Computed values

GGA-PBEsol predicts that the (110) surface plane of Al5CuCo2Ru2 [P4/mmm] (film 4.2 angstroms in thickness) has a nearest-neighbor distance averaged over all atoms of 2.470 Å, a distance between the top and bottom atomic planes of the slab of 2.263 Å and a separation of the closest pair of atoms of 2.419 Å. GGA-PBEsol gives the (010) surface of Mn2Fe2Co [Fmmm] (5.9 Å film) (remark: doubtful) a nearest-neighbor distance averaged over all atoms of 2.365 Å, a distance between the top and bottom atomic planes of the slab of 4.103 Å and a separation of the closest pair of atoms of 2.314 Å. r2SCAN meta-GGA predicts that the (010) surface plane of Cu7Pt5 [C2/m] (film 4.0 angstroms in thickness) has a nearest-neighbor distance averaged over all atoms of 2.535 Å, a distance between the top and bottom atomic planes of the slab of 2.632 Å and a separation of the closest pair of atoms of 2.492 Å. r2SCAN meta-GGA gives the (100) surface plane of Sc2La2Ge2N [I4/mmm] (film 4.4 angstroms in thickness) a nearest-neighbor distance averaged over all atoms of 2.481 Å, a distance between the top and bottom atomic planes of the slab of 2.473 Å and a separation of the closest pair of atoms of 2.123 Å. r2SCAN meta-GGA gives the (10-10) surface plane of GaCu2AgSc4 [R-3m] (film 4.0 angstroms in thickness) a nearest-neighbor distance averaged over all atoms of 2.671 Å, a distance between the top and bottom atomic planes of the slab of 2.903 Å and a separation of the closest pair of atoms of 2.505 Å. r2SCAN meta-GGA gives the (100) surface of LaPdGa2Si [Imm2] (8.4 Å film) a nearest-neighbor distance averaged over all atoms of 2.630 Å, a distance between the top and bottom atomic planes of the slab of 6.731 Å and a separation of the closest pair of atoms of 2.442 Å. r2SCAN meta-GGA predicts that the (11-20) surface plane of ordered Cd0.5Hg0.5S [R3m] (film 4.1 angstroms in thickness) has a nearest-neighbor distance averaged over all atoms of 2.466 Å, a distance between the top and bottom atomic planes of the slab of 2.487 Å and a separation of the closest pair of atoms of 2.458 Å. GGA-PBEsol gives a (110)-oriented film of Hf3SiN (ca. 10 Å thick, in the ordered crystal's own setting, outermost Hf sites occupied by Ti) a nearest-neighbor distance averaged over all atoms of 2.218 Å, a thickness between the outermost atoms of 8.245 Å and a first-neighbor distance from a substitutional site to the film's host atoms of 1.955 Å. r2SCAN+D3(BJ) gives an atomically thin sheet of HfSeTe [P-3m1] (thickness of 2 layers) a nearest-neighbor distance averaged over all atoms of 2.737 Å, a thickness between the outermost atoms of 9.927 Å and an average layer-to-layer distance of 6.768 Å. r2SCAN meta-GGA predicts that the (100) surface plane of Ga3Ti2 [P4/m] (film 9.3 angstroms in thickness) has a nearest-neighbor distance averaged over all atoms of 2.662 Å, a distance between the top and bottom atomic planes of the slab of 8.460 Å and a separation of the closest pair of atoms of 2.565 Å. GGA-PBEsol gives the (010) surface plane of Al3NiCo [Imm2] (film 5.5 angstroms in thickness) a nearest-neighbor distance averaged over all atoms of 2.409 Å, a distance between the top and bottom atomic planes of the slab of 4.163 Å and a separation of the closest pair of atoms of 2.339 Å. r2SCAN meta-GGA predicts that the (110) surface plane of CoMnO4 [Imma] (film 4.0 angstroms in thickness) (remark: doubtful) has a nearest-neighbor distance averaged over all atoms of 1.766 Å, a distance between the top and bottom atomic planes of the slab of 2.236 Å and a separation of the closest pair of atoms of 1.745 Å. GGA-PBEsol predicts that a (100) film of BeZn2Te3 (about 8 Å thick ({110} on the underlying cubic axes), with O for the outermost Te) has a nearest-neighbor distance averaged over all atoms of 1.875 Å, a thickness between the outermost atoms of 5.445 Å and a first-neighbor distance from a substitutional site to the film's host atoms of 1.451 Å. GGA-PBEsol predicts that the (001) surface of SrCuGe [P213] (9.7 Å film) has a nearest-neighbor distance averaged over all atoms of 2.568 Å, a distance between the top and bottom atomic planes of the slab of 8.189 Å and a separation of the closest pair of atoms of 2.273 Å. r2SCAN meta-GGA predicts that the (100) surface of Ag9Cu [C2/m] (9.9 Å film) has a nearest-neighbor distance averaged over all atoms of 2.811 Å, a distance between the top and bottom atomic planes of the slab of 7.837 Å and a separation of the closest pair of atoms of 2.763 Å. r2SCAN meta-GGA gives the (11-20) surface of MgTi2C [R3m] (6.1 Å film) a nearest-neighbor distance averaged over all atoms of 2.260 Å, a distance between the top and bottom atomic planes of the slab of 4.508 Å and a separation of the closest pair of atoms of 1.954 Å.